{"formula": "SC16 GaAs", "xc": "GFN1-xTB (tight binding)", "ΔE relative to the NiAs-type structure [meV atom⁻¹]": -159.3}